the aqueous cleavage of the Si-H bond of SiH(GeH3)F-H (a cluster model of SiGe) by HF, 3 further explicit waters, etchant at 1 mol/L, associative path by B3LYP-D4/C-PCM (remark: this method missed its lab check) → Gibbs free energy rise ΔG (25 °C, between the two barrier-defining points of ωB97M-V) 75.4 kJ/mol